Calculated properties

Formula  Symmetry  Functional  Result  observed
monoclinic Mn$_6$O$_7$F$_5$  C2, #5  HSE06  computed minimum direct energy gap 2.49 eV  -
hexagonal Hf$_6$MnSn$_2$  P-62m, #189  r²SCAN  density of states at the Fermi energy including spin-orbit interaction 0.64 per eV per atom  -
trigonal ScPt$_3$Zn$_2$  P-3m1, #164  r²SCAN  electronic density of states at the Fermi level N(E$_F$) 0.46 per eV per atom  -
orthorhombic Ta$_6$NiRh$_5$  Immm, #71  r²SCAN  avg. Im ε$_{inter}$ for λ from 800 to 2500 nm 30  -
tetragonal BaNb$_2$As$_2$  I4/mmm, #139  r²SCAN  stiffness matrix element C$_{11}$ 123 GPa; stiffness matrix element C$_{12}$ 89.3 GPa; stiffness matrix element C$_{13}$ 46.6 GPa; stiffness matrix element C$_{33}$ 117 GPa; stiffness matrix element C$_{44}$ 43.5 GPa; stiffness matrix element C$_{66}$ 64.9 GPa  -
Cs3NaMn2Cl9  P-3m1  r2SCAN+U+rVV10  ρλ figure of merit along the worst transport axis 391 ×10⁻¹⁶ Ω m²; spin polarization of the current 100 %  -
Ti2SnN  R3m  r²SCAN  imaginary part of the interband dielectric function at 3 eV 13; imaginary part of the interband dielectric function at 5 eV 12  -
monoclinic Ba$_2$AsSe$_5$  Cm, #8  r2SCAN+rVV10  mean Ba Bader volume 27.5 Å3; mean As Bader volume 21.3 Å3; mean Se Bader volume 32.4 Å3  -
monoclinic Ag$_5$SF$_2$  Cm, #8  r²SCAN  avg. Bader charge (Ag) 0.41 e; avg. Bader charge (S) -0.57 e; avg. Bader charge (F) -0.75 e  -
ZnFe2F6  P21/c  r2SCAN+U shifted to the HSE06 gap  index of refraction for b-polarized light (589 nm) 1.51; refractive index at 589 nm at 54° to the c axis 1.53; real part of the refractive index at 589 nm with the electric field 23° off the a axis 1.54  -
orthorhombic RuAsP  Pmn2$_1$, #31  r²SCAN  modulus of rigidity (G) 134 GPa; modulus of elasticity 321 GPa; transverse contraction ratio 0.20; density ρ 7.30 g/cc; B 177 GPa; universal elastic anisotropy index 0.45  RuAsP (loellingite, Pnnm): density = 7.41 g/cm³ (298 K)
rhombohedral ScMg$_3$Zn$_8$  R3m, #160  r²SCAN  mean Sc Bader volume 12.6 Å3; mean Mg Bader volume 6.7 Å3; mean Zn Bader volume 20.2 Å3  -